Al7Ga5 in C2/m, monoclinic / r²SCAN / elastic modulus c44: 14.0 GPa / elastic modulus c55: 10.6 GPa / elastic modulus c66: 22.9 GPa / elastic modulus c15: -1.9 GPa / elastic modulus c25: -0.8 GPa / elastic modulus c35: -4.2 GPa
stannite SnCdCu2Te4 / r2SCAN+rVV10 / elastic modulus c11: 68.0 GPa / elastic modulus c12: 43.2 GPa / elastic modulus c13: 43.4 GPa / elastic modulus c33: 69.4 GPa / elastic modulus c44: 27.6 GPa / elastic modulus c66: 29.1 GPa
SnZn2Sr2 in C2/m, monoclinic / r²SCAN / elastic modulus c11: 65.9 GPa / elastic modulus c12: 27.6 GPa / elastic modulus c13: 15.8 GPa / elastic modulus c22: 67.8 GPa / elastic modulus c23: 21.0 GPa / elastic modulus c33: 61.7 GPa
In3ZrLa12 in P4/mmm, tetragonal / r²SCAN / elastic modulus c11: 55.3 GPa / elastic modulus c12: 24.6 GPa / elastic modulus c13: 25.9 GPa / elastic modulus c33: 57.8 GPa / elastic modulus c44: 21.7 GPa / elastic modulus c66: 27.0 GPa
Al2Ag8Mg in C2/m, monoclinic / r²SCAN / elastic modulus c44: 55.5 GPa / elastic modulus c55: 18.1 GPa / elastic modulus c66: 55.9 GPa / elastic modulus c15: -15.5 GPa / elastic modulus c25: 2.2 GPa / elastic modulus c35: 10.5 GPa
Ca3Ni4Al7 in C2/m / r²SCAN / elastic modulus c11: 140 GPa / elastic modulus c12: 56.5 GPa / elastic modulus c13: 45.3 GPa / elastic modulus c22: 158 GPa / elastic modulus c23: 61.0 GPa / elastic modulus c33: 140 GPa
MoAlO3 in P2_1/m, monoclinic / r2SCAN+U / elastic modulus c46: 13.1 GPa
CoCsCl3 in P6_3/mmc, hexagonal / r2SCAN+U+rVV10 / elastic modulus c11: 38.4 GPa / elastic modulus c12: 13.7 GPa / elastic modulus c13: 8.5 GPa / elastic modulus c33: 64.5 GPa / elastic modulus c44: 7.9 GPa
Pt2Ba5O9 in P321, trigonal / r²SCAN / elastic modulus c11: 131 GPa / elastic modulus c12: 58.6 GPa / elastic modulus c13: 53.9 GPa / elastic modulus c33: 180 GPa / elastic modulus c44: 27.2 GPa / elastic modulus c14: 1.5 GPa
AuAg4 in C2/m, monoclinic / r²SCAN / elastic modulus c44: 39.7 GPa / elastic modulus c55: 31.7 GPa / elastic modulus c66: 21.4 GPa / elastic modulus c15: 4.1 GPa / elastic modulus c25: 10.7 GPa / elastic modulus c35: -15.9 GPa
Ba8Sn2Sb in C2/m / r²SCAN / elastic modulus c46: -0.3 GPa
MnSb4S7 in C2/m / r2SCAN+rVV10 / elastic modulus c11: 69.9 GPa / elastic modulus c12: 32.5 GPa / elastic modulus c13: 16.2 GPa / elastic modulus c22: 104 GPa / elastic modulus c23: 16.2 GPa / elastic modulus c33: 36.0 GPa
FeSb2F12 in P-1, triclinic / r2SCAN+U+rVV10 / elastic modulus c24: -2.8 GPa / elastic modulus c25: 0.7 GPa / elastic modulus c26: -3.4 GPa / elastic modulus c34: 0.2 GPa / elastic modulus c35: -2.0 GPa / elastic modulus c36: 0.9 GPa
RhRu3Y4 in Pmmm, orthorhombic / r²SCAN / elastic modulus c44: 70.8 GPa / elastic modulus c55: 40.0 GPa / elastic modulus c66: 40.3 GPa
Au2La5N2 in Ima2, orthorhombic / r2SCAN+rVV10 / elastic modulus c44: 20.2 GPa / elastic modulus c55: 18.8 GPa / elastic modulus c66: 27.0 GPa
TlKO in C2/m, monoclinic / r²SCAN / elastic modulus c11: 35.3 GPa / elastic modulus c12: 12.9 GPa / elastic modulus c13: 13.3 GPa / elastic modulus c22: 58.3 GPa / elastic modulus c23: 13.7 GPa / elastic modulus c33: 55.6 GPa
Sc5AsS4 in Immm, orthorhombic / r²SCAN / elastic modulus c44: 41.3 GPa / elastic modulus c55: 102 GPa / elastic modulus c66: 41.2 GPa
La6SbAs2S3 in C2/m / r2SCAN+rVV10 / elastic modulus c46: -11.1 GPa
Au2NiLa2 in C2/m, monoclinic / r²SCAN / elastic modulus c11: 99.1 GPa / elastic modulus c12: 61.8 GPa / elastic modulus c13: 65.2 GPa / elastic modulus c22: 103 GPa / elastic modulus c23: 63.9 GPa / elastic modulus c33: 103 GPa
C12H12Cl2CoN2 in P-1 / r2SCAN+rVV10 / elastic modulus c11: 19.7 GPa / elastic modulus c12: 17.3 GPa / elastic modulus c13: 14.2 GPa / elastic modulus c22: 29.9 GPa / elastic modulus c23: 14.4 GPa / elastic modulus c33: 18.0 GPa
UFeO4 in Pca2_1, orthorhombic / r2SCAN+U / elastic modulus c44: 103 GPa / elastic modulus c55: 40.4 GPa / elastic modulus c66: 58.9 GPa
Pt2CuF12 in P-1, triclinic / r2SCAN+rVV10 / elastic modulus c11: 63.0 GPa / elastic modulus c12: 24.3 GPa / elastic modulus c13: 20.2 GPa / elastic modulus c22: 80.8 GPa / elastic modulus c23: 27.2 GPa / elastic modulus c33: 56.9 GPa
Co3CrP4 in Pm, monoclinic / r²SCAN / elastic modulus c46: -6.1 GPa
Pa2CrPbO8 in Cmmm, orthorhombic / r²SCAN / elastic modulus c44: 37.4 GPa / elastic modulus c55: 64.7 GPa / elastic modulus c66: 23.4 GPa